Simulation summary

Task: estimate the B2GP-PLYP-D3(BJ)//ωB97X-D3(BJ) result for the gas-phase ion-pair formation e⁻ + BHMe2 → BHMe⁺ + CH3⁻ + e⁻ (remark: not checked against measurements).
Answer: thermodynamic energy threshold E_thr at 0 K 11.35 eV

Task: estimate the PBE0-D3(BJ)//ωB97X-D3(BJ) result for the WOF + O⁺ + 2e⁻ channel in the electron ionization of gas-phase WO2F (remark: not checked against measurements).
Answer: thermodynamic energy threshold E_thr at 0 K 20.79 eV

Task: estimate the r2SCAN-D4//ωB97X-D3(BJ) result for the formation of the ZrF(OH)2⁺/OH⁻ ion pair in electron collisions with free ZrF(OH)3 molecules (remark: not checked against measurements).
Answer: thermodynamic energy threshold E_thr at 0 K 10.47 eV

Task: estimate the ωB97M-V//ωB97X-D3(BJ) result for the gas-phase dissociative electron attachment e⁻ + BEt3 → BEt2 + C2H5⁻ (remark: not checked against measurements).
Answer: thermodynamic energy threshold E_thr at 0 K 4.56 eV

Task: estimate the ωB97M-V//ωB97X-D3(BJ) result for the dissociative attachment process e + SiF3I → I⁻ + SiF3 in the gas phase (remark: not checked against measurements).
Answer: thermodynamic energy threshold E_thr at 0 K 0.46 eV

Q: What does B2GP-PLYP-D3(BJ)//ωB97X-D3(BJ) give for the gas-phase electron-impact dissociative ionization e + PtO(OH)2 → PtO(OH)⁺ + OH + 2e (remark: not checked against measurements)?
A: The thermodynamic energy threshold E_thr at 0 K is 11.70 eV.

Task: estimate the B2GP-PLYP-D3(BJ)//ωB97X-D3(BJ) result for the gas-phase dissociative ionization e⁻ + SiH(NEt2) → Si(NEt2)⁺ + H + 2 e⁻ (remark: not checked against measurements).
Answer: thermodynamic energy threshold E_thr at 0 K 9.18 eV

Task: estimate the B2GP-PLYP-D3(BJ)//ωB97X-D3(BJ) result for the gas-phase dissociative electron attachment e⁻ + BCl3(SMe2) → BCl2(SMe2)⁻ (as loosely held pieces) + Cl (remark: not checked against measurements).
Answer: thermodynamic energy threshold E_thr at 0 K 3.67 eV

Task: estimate the B2GP-PLYP-D3(BJ)//ωB97X-D3(BJ) result for the gas-phase dissociative electron attachment e⁻ + LaCl3(SMe2) → LaCl2(SMe2)⁻ + Cl (remark: not checked against measurements; a ground state's spin is unsure).
Answer: thermodynamic energy threshold E_thr at 0 K 4.80 eV

Task: estimate the r2SCAN-D4//ωB97X-D3(BJ) result for the gas-phase dissociative electron attachment e⁻ + SiBr(NMe2) → Si(NMe2) + Br⁻ (remark: not checked against measurements).
Answer: thermodynamic energy threshold E_thr at 0 K 0.47 eV

Task: estimate the r2SCAN-D4//ωB97X-D3(BJ) result for the gas-phase dissociative ionization e⁻ + SiH3(NsBu2) → SiH2(NsBu2) + H⁺ + 2 e⁻ (remark: not checked against measurements).
Answer: thermodynamic energy threshold E_thr at 0 K 17.16 eV

Task: estimate the ωB97M-V//ωB97X-D3(BJ) result for the dissociative attachment process e + FeS2 → S⁻ + FeS in the gas phase (remark: not checked against measurements; a ground state's spin is unsure; spin-contaminated).
Answer: thermodynamic energy threshold E_thr at 0 K 0.81 eV

Q: What does CCSD(T)//ωB97X-D3(BJ) give for the gas-phase dissociative electron attachment e⁻ + EtCp → C7H8 (SMILES CCC1=CC=C[C]1) + H⁻ (parent molecule: ethylcyclopentadienyl radical) (remark: not checked against measurements)?
A: The thermodynamic energy threshold E_thr at 0 K is 4.13 eV.

Task: estimate the r2SCAN-D4//ωB97X-D3(BJ) result for the gas-phase dissociative electron attachment e⁻ + AlCpH2 → AlH2 + Cp⁻ (remark: not checked against measurements).
Answer: thermodynamic energy threshold E_thr at 0 K 1.56 eV

Task: estimate the ωB97M-V//ωB97X-D3(BJ) result for electron-induced dipolar dissociation (DD) of an isolated Ga(NH2) molecule into Ga⁺ and [NH2]⁻ (remark: not checked against measurements).
Answer: thermodynamic energy threshold E_thr at 0 K 8.91 eV

Q: What does PBE0-D3(BJ)//ωB97X-D3(BJ) give for the gas-phase ion-pair formation e⁻ + La(iPrCp)3 → La(iPrCp)2⁺ (rearranged) + iPrCp⁻ + e⁻ (remark: not checked against measurements)?
A: The thermodynamic energy threshold E_thr at 0 K is 6.62 eV.

Task: estimate the B2GP-PLYP-D3(BJ)//ωB97X-D3(BJ) result for the gas-phase dissociative ionization e⁻ + LaCl3(SMe2) → LaCl2(SMe2)⁺ + Cl + 2 e⁻ (remark: not checked against measurements).
Answer: thermodynamic energy threshold E_thr at 0 K 10.66 eV

Task: estimate the PBE0-D3(BJ)//ωB97X-D3(BJ) result for the gas-phase dissociative ionization e⁻ + W(CO)4(N2) → W(CO)4 + N2⁺ + 2 e⁻ (remark: not checked against measurements).
Answer: thermodynamic energy threshold E_thr at 0 K 16.83 eV

Task: estimate the PBE0-D3(BJ)//ωB97X-D3(BJ) result for dissociative electron attachment to gas-phase Ti(SiCl3)Cl3 yielding Ti(SiCl3)Cl2⁻ + Cl (remark: not checked against measurements).
Answer: thermodynamic energy threshold E_thr at 0 K 1.36 eV

Task: estimate the PBE0-D3(BJ)//ωB97X-D3(BJ) result for the gas-phase dissociative ionization e⁻ + TeH(SiMe3) → TeH⁺ + SiMe3 + 2 e⁻ (remark: not checked against measurements).
Answer: thermodynamic energy threshold E_thr at 0 K 11.95 eV

Task: estimate the CCSD(T)//ωB97X-D3(BJ) result for the gas-phase dissociative ionization e⁻ + Ir(OMe)2 → Ir(OMe) + OCH3⁺ (rearranged) + 2 e⁻ (remark: not checked against measurements; a ground state's spin is unsure).
Answer: thermodynamic energy threshold E_thr at 0 K 10.88 eV

Task: estimate the PBE0-D3(BJ)//ωB97X-D3(BJ) result for the gas-phase dissociative ionization e⁻ + Mo(MeCp)2 → Mo(MeCp) + MeCp⁺ + 2 e⁻ (remark: not checked against measurements; a ground state's spin is unsure).
Answer: thermodynamic energy threshold E_thr at 0 K 13.26 eV

Task: estimate the ωB97M-V//ωB97X-D3(BJ) result for the gas-phase dissociative electron attachment e⁻ + ZrCl4(NCMe) → ZrCl3(NCMe)⁻ + Cl (NCMe: acetonitrile) (remark: not checked against measurements).
Answer: thermodynamic energy threshold E_thr at 0 K 2.92 eV

Q: What does ωB97M-V//ωB97X-D3(BJ) give for the gas-phase ion-pair formation e⁻ + Cu(OEt) → Cu⁻ + OEt⁺ (rearranged) + e⁻ (remark: not checked against measurements)?
A: The thermodynamic energy threshold E_thr at 0 K is 7.67 eV.

Q: What does r2SCAN-D4//ωB97X-D3(BJ) give for the gas-phase ion-pair formation e⁻ + ZnEt(iPr) → Zn(iPr)⁺ + C2H5⁻ + e⁻ (remark: not checked against measurements)?
A: The thermodynamic energy threshold E_thr at 0 K is 9.74 eV.

Q: What does ωB97M-V//ωB97X-D3(BJ) give for the gas-phase dissociative ionization e⁻ + GaCpMe → GaCp + CH3⁺ + 2 e⁻ (remark: not checked against measurements)?
A: The thermodynamic energy threshold E_thr at 0 K is 9.97 eV.

Task: estimate the B2GP-PLYP-D3(BJ)//ωB97X-D3(BJ) result for the gas-phase DEA reaction e⁻ + TeI → Te⁻ + I (remark: not checked against measurements).
Answer: thermodynamic energy threshold E_thr at 0 K -0.05 eV

Task: estimate the B2GP-PLYP-D3(BJ)//ωB97X-D3(BJ) result for the gas-phase ion-pair formation e⁻ + 2-C5F8 → CF3CF2CCCF2⁺ + F⁻ + e⁻ (parent molecule: octafluoro-2-pentyne) (remark: not checked against measurements).
Answer: thermodynamic energy threshold E_thr at 0 K 10.03 eV

Task: estimate the CCSD(T)//ωB97X-D3(BJ) result for the gas-phase dissociative ionization e⁻ + Ru(chd) → Ru + chd⁺ + 2 e⁻ (chd: 1,3-cyclohexadiene) (remark: not checked against measurements; some of this molecule's thresholds have a large triples correction; an atom's spin-orbit lowering may be too small).
Answer: thermodynamic energy threshold E_thr at 0 K 10.75 eV

Task: estimate the CCSD(T)//ωB97X-D3(BJ) result for the gas-phase electron-impact dissociative ionization e + SiF3O → SiF3⁺ + O + 2e (remark: not checked against measurements).
Answer: thermodynamic energy threshold E_thr at 0 K 14.02 eV

Task: estimate the PBE0-D3(BJ)//ωB97X-D3(BJ) result for the gas-phase dissociative ionization e⁻ + SiF3I → SiF3⁺ + I + 2 e⁻ (remark: not checked against measurements).
Answer: thermodynamic energy threshold E_thr at 0 K 12.58 eV

Task: estimate the PBE0-D3(BJ)//ωB97X-D3(BJ) result for the gas-phase dissociative ionization e⁻ + B(AsH3) → B⁺ + AsH3 + 2 e⁻ (remark: not checked against measurements).
Answer: thermodynamic energy threshold E_thr at 0 K 9.11 eV